α-Al2O3, silicon–magnesium complex (Si_Al–Mg_Al), charge +1, spin 1/2, about C1 symmetry, nucleus: Al with 6 O at 1.85 to 1.95 Å, 1.94 Å from the atom with the most spin by DD-PBE0 on HSE06 geometries → ²⁷Al quadrupolar coupling constant 4.58 MHz, atomic spin population (Voronoi partitioning) -0.005 electrons